Computed values

harmonic transition-state theory on rev-vdW-DF2 predicts that SiH3N(CH3)2* → N(CH3)2* + SiH3* on silicon-terminated C54-TiSi2(111) with 8.8 preadsorbed Br/nm² (in-plane cell area 1.36 nm²) (remark: this method missed its lab check on clean surfaces' barriers; the layer has a lower arrangement that the search missed; the surface itself rearranges; the layer rearranges into a higher form than its reference, and a lower one may exist; the search may have missed a lower arrangement of the layer; may include a further rebuilding of the surface; the layer is metastable; only an estimate, as no saddle converged; may be too fast, as any rise to the separated fragments isn't counted) has a log10 of the reaction probability per collision from the gas (300 °C, if the layer doesn't block it) of -20.5.